| formula | symmetry | case | theory | result |
|---|---|---|---|---|
| antimonselite (antimony(III) selenide) | - | H interstitial | the study of a defect (r2SCAN+rVV10, against HSE06's band edges) | defect's formation energy in mid-gap, under the growth that favours it 1.07 eV |
| lutetium digermanate (Lu2Ge2O7) | P21 | Cl interstitial | the study of a defect (r2SCAN, against HSE06's band edges) | defect's formation energy in mid-gap, under the growth that favours it 3.97 eV; mid-gap cost of interstitial Cl from its element 2.77 eV |
| tetrafluorodiborane (B2F4) | P21/c | H interstitial | the study of a defect (r2SCAN+rVV10, against HSE06's band edges) | defect's formation energy in mid-gap, under the growth that favours it 1.94 eV |
| Zn3Ge2Se4S3 | C2221 | As dopant on a Se site | the study of a defect (r2SCAN, against HSE06's band edges) | defect's formation energy in mid-gap, under the growth that favours it 1.28 eV |
| magnesium selenide (MgSe) | P63/mmc | Li dopant on a Mg site | the study of a defect (r2SCAN+rVV10, against HSE06's band edges, with one trapped carrier's self-interaction removed) | defect's formation energy in mid-gap, under the growth that favours it -0.33 eV |
| ZnBe3Se4 | Pmn21 | Li on Be's site | the study of a defect (r2SCAN+rVV10, against HSE06's band edges, with one trapped carrier's self-interaction removed) | defect's formation energy in mid-gap, under the growth that favours it -0.34 eV |
| AgCu2TaTe2S2 | Cmm2 | H interstitial | the study of a defect (r2SCAN, against HSE06's band edges) | defect's formation energy in mid-gap, under the growth that favours it 2.00 eV |
| In2SeS2 | Fddd | Cl dopant on a S site | the study of a defect (r2SCAN, against HSE06's band edges) | defect's formation energy in mid-gap, under the growth that favours it -0.28 eV |
| lutetium orthoaluminate (LuAlO3) | P63cm | Li interstitial | the study of a defect (r2SCAN, against HSE06's band edges) | defect's formation energy in mid-gap, under the growth that favours it 0.53 eV; mid-gap cost of interstitial Li from its element -0.14 eV |
| LiAl5As4Se2 | Pmc21 | Ge dopant on an As site | the study of a defect (r2SCAN+rVV10, against HSE06's band edges, with one trapped carrier's self-interaction removed) | defect's formation energy in mid-gap, under the growth that favours it 0.30 eV |
| AgCuMgSiTe4 | I-4 | H interstitial | the study of a defect (r2SCAN, against HSE06's band edges) | defect's formation energy in mid-gap, under the growth that favours it 1.64 eV |
| NaAlHfO4 | Pnma | missing Na atom | the study of a defect (r2SCAN, against HSE06's band edges, with one trapped carrier's self-interaction removed) | defect's formation energy in mid-gap, under the growth that favours it 0.41 eV |